Calculated properties

TaN (P-6m2), (10-10) cleavage through a layer of substitutional Pt on Ta sites, WC-type structure, 2.95 Pt per nm² or 1 per 4 primitive cells of the plane, neutral cell, cut between atomic planes 1.70 Å apart, with N outermost on one side and Ta on the other by DFT-r2SCAN (remark: not checked against measurements; r2SCAN probably overstates the clean faces' magnetism; the clean faces are a reconstruction, which may need heat to form) → change in relaxed work of separation per Pt atom (bulk-to-surface segregation energy, negative if embrittling) -1.77 eV, relative change in relaxed W_sep vs. the pure crystal -20.1 %, relaxed work of separation W_sep (both surfaces combined) 3.33 J/m^2